Compound  Space group  Case  Method  Remark  Result
RuTi2O6  P312  +1.5% biaxial strain in the (0001) plane  r2SCAN meta-GGA  -  lattice parameter a 5.002 Å; lattice parameter c 4.347 Å; crystallographic density D_x 5.162 g/cm³; average nearest-neighbor distance 1.978 Å; shortest bond length from Ru to its first coordination sphere 1.995 Å; maximum distance from Ru to its first-shell neighbors 1.995 Å
monoclinic In5Te6  C2/m  -  DFT-LDA  -  density of states within about 0.4 eV of the Fermi energy 0.317 states/eV per atom
AlInS2  R3m  on the lattice of ScInS2  HSE06 hybrid DFT  doubtful: a control may not isolate what it is meant to, or may not be quite as described  calculated band-gap energy 0.9 eV
orthorhombic Y2FeC  Immm  biaxially strained by +1% in the (001) plane, cell otherwise fixed  SOGGA  -  density of states within about 0.2 eV of the Fermi energy 0.808 states/eV per atom; ⟨v_F⟩ 2.869 10⁵ m/s; spin polarization P close to the Fermi level 4.47 %; maximum local spin moment 0.945 μB; energy relative to the unstrained structure 3.210 meV atom⁻¹; mean in-plane normal stress in the tension-positive convention 2.524 GPa
orthorhombic WTi2Al3  Amm2  uniaxial [001] strain of -1.2%  r2SCAN meta-GGA  -  maximum distance from W to its first-shell neighbors 2.881 Å; average transverse strain 0.462 %
monoclinic BaMg2Si2O7  C2/c  uniaxial [100] strain of -2%  DFT (PBEsol)  -  CBM effective mass 0.42 m_e
trigonal In2B4PSb5  P3m1  +1.5% (0001) biaxial strain  r2SCAN+rVV10  -  (0001) out-of-plane strain -0.691 %
Li2SnO3  Cmc21  -  mBJ  -  harmonic average of the effective mass of holes over crystal directions 2.027 m_e